DFT results

Calculations on CoNi (Pmma, No. 51) (at 5 GPa) with DFT-r2SCAN yield a volume of 10.4 Å³ per atom.